Computed values

Calculations on monoclinic Mg2Ge2As3P in C2 with r2SCAN+rVV10 yield a volume of 23.8 Å3/atom.
With r2SCAN, we obtain for tetragonal Pd-Ag compound Pd5Ag4 in I4/mmm a volume of 15.9 Å3/atom.